[DFT (PBE)] Ta2Mo3CN4 [No. 156], keeping the Ta2V3CN4 lattice: mean distance to the nearest neighbour = 2.138 Å, mean distance from the Mo site to its 6 nearest neighbours = 2.136 Å
[DFT (PBE)] Sc2GaN3 [P-3m1]: density = 5.093 g/cm³, mean distance to the nearest neighbour = 2.214 Å, lattice constant a = 3.151 Å, lattice constant c = 15.29 Å, mean distance from the Ga site to its 6 nearest neighbours = 2.185 Å
[DFT (PBE)] Ba2Ge2O5S [No. 25]: calculated band gap = 0.00 eV
[non-SCC DFTB (tight binding)] C2Si [No. 156], ε_biax = -3.6% in the (0001) plane, all other strains zero: energy relative to the unstrained cell = 54.22 meV/atom, mean in-plane stress, positive in tension = -28.56 GPa
[DFT (PBE)] Al2CS [No. 160], +2% [11-20] uniaxial strain (remark: without LO-TO splitting): top optical phonon = 716 cm⁻¹
[MS2] rhombohedral Sb [R-3m], started as R-3m (remark: doubtful): density of states within about 0.4 eV of the Fermi level = 0.196 states/eV per atom
[DFT (PBE)] YNi2Ge2 [No. 139]: density of states within about 0.2 eV of the Fermi level = 0.677 states/eV per atom
[DFT (PBE)] PbSiBi2 [No. 156]: density of states within about 0.2 eV of the Fermi level = 0.571 states/eV per atom
[DFT (PBEsol)] K2BaGeO4 [I-4]: mean electron mass = 0.44 electron masses
[DFT (PBEsol)] HfSn3O6 [No. 123]: volume = 13.6 Å³ per atom
[r2SCAN meta-GGA] Ti2Pt2SiGe [No. 115], -2.4% [100] uniaxial strain: lowest optical phonon at the zone centre (negative if imaginary) = 113.8 cm⁻¹
[r2SCAN meta-GGA] CoAl2 [No. 139]: volume = 14.7 Å³ per atom